vdW-DF-C09 predicts that Mn₃Te₄ (R-3m, No. 166) (remark: doubtful) has a density of states within about 0.2 eV of the Fermi level of 0.480 states/eV per atom and a spin polarisation near the Fermi level of 25.38 %. DFT-LDA predicts that Ti₃Te₂ (I4/mmm, No. 139) has a density of states within about 0.4 eV of the Fermi level of 0.889 states/eV per atom. MACE-MPA-0 (machine-learned potential) predicts that Na₃TeF (Pm-3m, No. 221) has a volume of 21.4 Å³/atom. SevenNet-0 (machine-learned potential) predicts that CsCdBiBr6 (P312) has a shear modulus (Hill average) of 3.91 GPa, a Young's modulus (Hill average) of 10.43 GPa, an elastic constant C11 of 20.09 GPa, an elastic constant C12 of 11.02 GPa, an elastic constant C13 of 7.39 GPa and an elastic constant C33 of 10.12 GPa. DFT (PBEsol) gives ordered In₀.₂Ga₀.₄Al₀.₄Sb (Cm, No. 8) a lowest optical phonon at the zone centre (negative if imaginary) of 39.21 cm⁻¹. r2SCAN meta-GGA predicts that Sn₂PbSi (P3m1, No. 156) (under 3 GPa pressure) has a density of states within about 0.2 eV of the Fermi level of 0.168 states/eV per atom. PET-OMat-S (machine-learned potential) predicts that TiIrSi2 (Pmc21) has a volume of 14.4 Å³/atom. HISS predicts that LaAu₂GeSi (I4mm, No. 107) has a lowest optical phonon at the zone centre (negative if imaginary) of 53.75 cm⁻¹.